DFT results

BSb (F-43m) was studied in DFT-HSE06, where its theoretical band gap equals 1.27 eV.
Within PBE+D3, zinc-blende boron monophosphide (F-43m) (uniaxially strained by -1.5% along [111]) is found to have a theoretical band gap of 1.14 eV. Experimentally, unstrained BP (F-43m) has a band gap of 2.0 eV (298 K).
Ba3Fe2O5S (P4/mmm) was studied in DFT-PBE, where its theoretical band gap equals 0.00 eV.
Within DFT-PBEsol, Fe₁₄CoNi (Cmmm) (ε_biax = +2% in the (001) plane) is found to have a theoretical band gap of 0.00 eV.
ellisite (Tl3AsS3) (R3m) (at 2 GPa) was studied in GW (G0W0 from PBEsol), where its theoretical band gap equals 1.28 eV.
Na₄SrSe₂F₂ (P4/mmm) (lattice fixed to that of Na₄SrTe₂F₂) was studied in PBE+D4, where its theoretical band gap equals 1.32 eV.
ZrHfO4 (P-4m2) (+1% biaxial strain in the (001) plane) was studied in HSE06@PBE, where its theoretical band gap equals 6.08 eV.
Within DFT (LDA), a nanosheet of Al₂TeSe is found to have a theoretical band gap of 1.44 eV.
Within DFT (LDA), InGaAl₂N₄ (Cm) is found to have a theoretical band gap of 1.75 eV.
CrTiCN (Pmmm) was studied in DFT-PBE, where its theoretical band gap equals 0.00 eV.
CaY₆Au (P-6m2) was studied in DFT-r2SCAN, where its theoretical band gap equals 0.00 eV.
Within HSE06@PBE, Hf₃SSe₅ (R3) is found to have a theoretical band gap of 1.36 eV.
cadmium manganite (Fddd) was studied in DFT-PBE, where its theoretical band gap equals 0.90 eV.
titanium orthosilicate (F-43m) (relaxed from I-4) was studied in PBE+U, where its theoretical band gap equals 4.06 eV.
PtNiGeSi (Pm) ((001) plane strained biaxially by +2.4%, remaining dimensions unchanged) was studied in SCAN, where its theoretical band gap equals 0.00 eV.
KSrHfBiO₆ (P4/nmm) was studied in LAK, where its theoretical band gap equals 0.00 eV.